the gas-phase insertion AlF3 + SiHCl → Al(SiHClF)F2
functional: PW6B95-D3(BJ)//ωB97X-D3(BJ)
remark: the same calculation in ωB97M-V missed its lab check on activation energies
enthalpy of the singlet transition state relative to the separated reactants at 298 K: -79.1 kJ/mol

intermediate in the aqueous cleavage of the Si-Si bond of Si(SiH3)(OH)2-SiH3 (a cluster model of silicon) by HF, 4 further explicit waters, etchant at 1 mol/L, associative path; at this point: adduct
functional: B3LYP-D4/C-PCM
d(Si–Si) for the bond to the leaving group: 2.359 Å
new Si–F bond length: 1.789 Å
angle between the newly formed bond and the leaving-group bond: 87 °

Mn(SiH3)(CO)5⁻(g) → Mn(CO)5(g) + SiH3⁻(g)
functional: ωB97M-V//ωB97X-D3(BJ)
remark: not checked against measurements
energy of dissociation at 0 K: 1.84 eV

reaction SiH4* → SiH3* + H* on Si-terminated PtSi(011) (axes b < a < c) precovered with 3.8 CH3 per nm², cell cross-section 1.58 nm^2
functional: harmonic transition-state theory on rev-vdW-DF2
remark: this method missed its lab check on clean surfaces' barriers
decadic logarithm of the forward rate coefficient in s⁻¹ at 200 °C: 5.7
decadic logarithm of the forward rate coefficient in s⁻¹ at 300 °C: 6.6
decadic logarithm of the forward rate coefficient in s⁻¹ at 400 °C: 7.3
300 °C reverse rate constant per site at unit coverages, log10(k/s⁻¹): -2.8
decadic logarithm of the reactive sticking coefficient at 300 °C in the absence of blocking by the layer: -5.0

ZrHfO4 (No. 7), C on the O site, polar orthorhombic phase, Hf and Zr in alternate (001) planes, charge +3, at a 4-fold site of O, C1 symmetry, local vibrational mode: the 2nd highest of 2, an asymmetric O-C-O stretch
functional: r²SCAN
mode kinetic energy fraction on the defect C: 0.66
fractional contribution to the kinetic energy of the mode from one oxygen atom located 1.40 Å from the defect carbon: 0.17
fractional contribution to the kinetic energy of the mode from one oxygen atom located 1.39 Å from the defect carbon: 0.14

antiparallel bilayer CdI2-type PbBr2, sliding AbC AcB → AbC BaC, stacking listed bottom to top, anions in uppercase
functional: rev-vdW-DF2
remark: not checked against measurements; sensitive to the choice of valence shells
EDW (shear wall, FK model): 0.361 eV/nm
tensile domain wall energy γDW from the Frenkel-Kontorova model: 0.594 eV/nm
width of a tensile domain wall in the Frenkel–Kontorova model: 3.57 nm

amorphous InZnO_x (In/Zn = 1/3), O atom (bonded to 1 In and 3 Zn; to 2 In and 2 Zn without the defect; 3.20 Å from the defect) at an O vacancy holding one H (charge +1; as H on metal; the missing O was bonded to 1 In and 3 Zn; nearest metals Zn at 2.0 Å, Zn at 2.1 Å, In at 2.4 Å, Zn at 2.8 Å and Zn at 3.4 Å)
functional: HSE06 on r²SCAN geometries
remark: such values missed their lab check; a learned potential made the glass
NQCC C_Q for ¹⁷O: -1.74 MHz

P-4m2 GaAlAs2 with 6.8×10²⁰ Zn atoms/cm³ occupying 6.25% of the Al positions, ordered alloy, periodic dopants in charge state q = 0, undoped lattice parameters from r2SCAN, w/o SOC
functional: TASK on r²SCAN geometries
remark: the same calculation in HSE06 missed its lab check
computed host band gap change from the same number of free holes alone (jellium countercharge, no dopant atoms): 0.015 eV
optical mass m_opt with the acceptors replaced by host atoms and jellium at the same hole count: 0.481 m_e
unscreened plasma energy of the pristine host with as many holes and a uniform compensating background charge: 1.40 eV